{"formula": "TiMoSi4", "sg": "C2/m", "xc": "r²SCAN", "dNN(Mo–Si) [Å]": 2.61, "Si–Si nearest-neighbor distance [Å]": 2.61, "dNN(Ti–Si) [Å]": 2.64}